DFT results

formula  symmetry  case  theory  result
Cs2CuF6  Fm-3m, cubic  -1% uniaxial strain parallel to [111]  GGA-PBE  net magnetization 0.1 μ_B/atom
zinc pyroarsenate  C2/m, monoclinic  -  PBE+U  theoretical smallest direct gap 2.198 eV
CdSeSnTe  P4/mmm, tetragonal  -  PET-MAD-S 1.6 (machine-learned potential)  lowest optical phonon frequency at Γ (imaginary shown as negative) -66.80 cm⁻¹
InAl4As3Sb2  R3m  on the lattice of GaAl4As3Sb2  GGA-PBE  theoretical energy band gap 0.6 eV